crystal  symmetry  case  method  remark  result  measured
baryte (barium sulfate)  -  (001) facet, 3.6 Å film  HSE12  -  E_vac − E_CBM 1.5 eV  -
CsTlTe  P3m1  -  r²SCAN  -  lattice constant a 5.111 Å; c-axis length 6.150 Å  -
TiMo2NbC4  P-1, triclinic  neutral V_Nb center, 32-atom cell, from the pure elements  r²SCAN+D3(BJ)-ATM  -  ΔE_f 4.5 eV  -
ordered GaAs0.75Sb0.25  Pmm2, orthorhombic  Sn_As center (site 1 of 2), 1 in 12  r²SCAN  -  lattice constant a 4.106 Å; cell parameter along the b axis 8.237 Å; c-axis length 5.805 Å; mean distance between the dopant and its 4 nearest neighbours 2.587 Å; ΔV_atom/V_atom 1.478 %  -
La6Rh2CoPt  R3, rhombohedral  Ag_Rh center (next to 1 Co and 6 La), 1 in 8  r²SCAN+SOC  -  substitution energy 1.6 eV  -
Cr2ZnC  P63/mmc  neutral C vacancy, 32-atom cell  r²SCAN  doubtful  mean outward displacement of first-shell atoms from the defect site -0.160 Å; maximum change in position of a host atom 0.160 Å  -
ordered Ba0.5Sr0.5Au2  P6/mmm, hexagonal  -  HSE06  doubtful: it includes the strain energy of another functional's geometry  E_form -0.7 eV per atom  -
In3Ga3As2Sb4  P3m1, trigonal  Pb_In center (site 1 of 3), 1 in 9  r²SCAN  -  theoretical energy gap between occupied and unoccupied states 0.000 eV  -
SnGe3  R-3  (11-20) surface, 10.3 Å film  MS-B86bl  -  vacuum work function 4.5 eV  -
(110) Fe4CoAl surface  P4/mmm, tetragonal  7.9 Å film  PBEsol  -  vacuum work function 4.9 eV  -
KTe3O6F  R-3  Rb atom occupying a K lattice site, 1 of 4 replaced  r²SCAN  -  substitution energy 0.0 eV  -
(001) Sr2Bi3 surface  Pnna, orthorhombic  13.1 Å film  r²SCAN+rVV10  doubtful: it includes the strain energy of another functional's geometry  E_surf 0.8 J/m2  -
W2TiMoS8  P3m1, trigonal  vanadium-on-molybdenum substitution, 1 in 4  GFN1-xTB (tight binding)  doubtful: it relaxed to a cell whose proportions differ from the given one's by over 8%  density of states N(E) averaged over approximately E_F ± 0.4 eV 0.402 states/eV per atom  -
calcium metavanadate  C2/c, monoclinic  -  PBEsol  -  Hill shear modulus 17.74 GPa; Hill-averaged Young's modulus 46.00 GPa; ν (Hill average) 0.296; longitudinal acoustic velocity (polycrystalline average) 4.723 km s⁻¹; transverse elastic wave velocity in the polycrystal 2.542 km s⁻¹  -
Sr5MgIn4  P4/mmm, tetragonal  -  PBEsol  -  single-crystal elastic constant C33 38.10 GPa; single-crystal elastic constant C44 29.82 GPa; ν (Hill average) 0.269  -
Zr2Ta2MoC5  Cm, monoclinic  Nb_Ta center (site 1 of 2), 1 in 6  PBEsol  -  substitution energy 0.1 eV  -
Au3Cu13  Amm2, orthorhombic  Pd_Au center (next to 2 Au and 10 Cu), 1 in 6  r²SCAN  -  lattice constant a 7.270 Å; cell parameter along the b axis 7.422 Å; c-axis length 7.472 Å; mean distance between the dopant and its 12 nearest neighbours 2.631 Å; ΔV_atom/V_atom -0.704 %  -
(110) BaAg2SiSe2Te2 surface  Fmm2, orthorhombic  7.3 Å film  HISS  -  theoretical minimum direct band gap 2.763 eV  -
AlSCl  P21/m, monoclinic  Zn_Al center, 1 in 8  LDA  -  total magnetic moment per cell 0.999 μ_B; maximum site-projected spin moment 0.246 μ_B  -
(100) SrBe2P2 surface  I4/mmm, tetragonal  9.1 Å film  LAK  -  E_vac − E_CBM 3.8 eV  -
La3BiO  R-3m, rhombohedral  N_O center, 1 in 9  HSE06  -  density of states N(E) averaged over approximately E_F ± 0.4 eV 0.846 states/eV per atom  -
alpha-cristobalite germania  -  -  AM05  -  theoretical largest E_g near the Fermi energy 3.643 eV; theoretical energy gap between occupied and unoccupied states 3.643 eV  GeO2 (amorphous): optical gap = 5.6 eV (absorption edge, fused glass)
(010) Tl2Se5 surface  C2/m, monoclinic  12.3 Å film  HSE06  -  E_vac − E_CBM 3.8 eV  -
Ru5Co3  P3m1, trigonal  -  r²SCAN  doubtful  single-crystal elastic constant C44 122.5 GPa; ν (Hill average) 0.282; longitudinal acoustic velocity (polycrystalline average) 6.409 km s⁻¹; transverse elastic wave velocity in the polycrystal 3.529 km s⁻¹; Debye temperature from elastic constants 502.6 K  -
(11-20) NdCuSi surface  P63/mmc, hexagonal  4.1 Å film  PBEsol  -  net magnetization 1.1 μ_B/atom  -
Mo2S2SeTe  Pm, monoclinic  sheet, 4 layers  LDA  doubtful  E_vac − E_CBM 4.1 eV  -
MoBiF6  R-3  neutral Bi-on-Mo antisite, 32-atom cell  LDA  -  total magnetic moment per cell 9 μ_B; maximum site-projected spin moment 2.858 μ_B  -
Ba2CuO3  Immm, orthorhombic  Ce_Ba center, 1 in 10  SG4  doubtful: it includes the strain energy of another functional's geometry  substitution energy -2.1 eV  -
Ti3NbC2N2  R3m, rhombohedral  S_C center (next to 6 Ti), 1 in 8  r²SCAN  -  substitution energy 0.2 eV  -
PtCu6  R-3m, rhombohedral  neutral V_Cu center (site 1 of 3), 28-atom cell, Cu-rich  SG4  doubtful: it includes the strain energy of another functional's geometry  ΔE_f 1.2 eV  -
TiRu2NiAl2  P4mm, tetragonal  Mo_Ti center, 1 in 4  r²SCAN+SOC  -  density of states N(E) averaged over approximately E_F ± 0.4 eV 0.516 states/eV per atom  -
rock-salt yttrium monosulfide  Fm-3m, cubic  Cl_S center, 1 in 16  PET-OMat-S (machine-learned potential)  -  substitution energy 1.4 eV  -